At the PBEsol level, B diffusion along the Σ5 (001) twist grain boundary in fcc Ir (remark: the same calculation in r2SCAN missed its lab check) shows an energy of the substitutional B above the most stable state of B there of 1.01 eV and an energy of the interstitial B above the most stable state of B there of 0.00 eV.
According to PBEsol, intragranular diffusion of B in bulk Ru (remark: the same calculation in r2SCAN missed its lab check) has an energy of the substitutional B above the most stable state of B there of 1.00 eV and an energy of the interstitial B above the most stable state of B there of 0.00 eV.